{"formula": "Li2AgAsO4", "sg": "I-42m", "xc": "r²SCAN", "formation energy [eV per atom]": -1.6}
{"formula": "lithium neptunium sulfide Li7NpS6", "sg": "R3", "xc": "r²SCAN", "volume [Å³ per atom]": 19}
{"formula": "Mn3TiP6Te2O24", "sg": "R3", "xc": "r2SCAN+U", "electrons per atom (filled shells, Te 5s)": 1.6, "band centre from the valence band top (filled shells, Te 5s) [eV]": -10.39, "electrons per atom (filled shells, Te 5p)": 1.8, "band centre from the valence band top (filled shells, Te 5p) [eV]": -6.72, "electrons per atom (filled shells, O 2p)": 5.0, "band centre from the valence band top (filled shells, O 2p) [eV]": -4.02}
{"formula": "intermetallic Y2ZrAl", "sg": "Imm2", "xc": "r²SCAN", "electrons per atom (filled shells, Y 4d)": 2.1, "band centre from the Fermi level (filled shells, Y 4d) [eV]": -1.37, "electrons per atom (filled shells, Zr 4d)": 3.0, "band centre from the Fermi level (filled shells, Zr 4d) [eV]": -1.19, "electrons per atom (filled shells, Al 3p)": 2.3, "band centre from the Fermi level (filled shells, Al 3p) [eV]": -2.02}
{"formula": "intermetallic Ca3ZrPd4", "sg": "P4/mmm", "xc": "r²SCAN", "states at the Fermi level [per eV per atom]": 0.44}
{"formula": "Rb3KTl2F6", "sg": "C2/m", "xc": "r2SCAN with spin–orbit coupling", "valence spin splitting [meV]": 0.00, "valence spin splitting coefficient α [eV Å]": 0.00, "conduction spin splitting [meV]": 0.00, "conduction spin splitting coefficient α [eV Å]": 0.00}
{"formula": "FrSeF6", "sg": "R-3m", "xc": "r2SCAN shifted to the HSE06 gap", "refractive index at 589 nm (across c)": 1.41, "refractive index at 589 nm (along c)": 1.47}
{"formula": "intermetallic LaScZn2In2", "sg": "P3m1", "xc": "r²SCAN", "remark": "metallic, and in good metals electrons carry most of the heat", "bulk over shear modulus": 1.40, "longitudinal sound speed [km/s]": 4.51, "transverse sound speed [km/s]": 2.73, "mean sound speed [km/s]": 3.01, "Debye temperature [K]": 316, "minimum lattice thermal conductivity [W/(m K)]": 0.69}